{"compound": "Sn₃TeS₂Se₃", "space_group": "P3m1", "method": "HSE06+D3(BJ)", "E_form [eV per atom]": -0.4}
{"compound": "yttrium indate", "space_group": "Pnma", "system": "6 GPa", "method": "DFT (PBEsol)", "wavenumber of the lowest-lying optical phonon at the Brillouin zone centre (negative if imaginary) [1/cm]": -35.30, "mean high-frequency relative permittivity": 4.622, "isotropically averaged refractive index n(λ → ∞)": 2.150}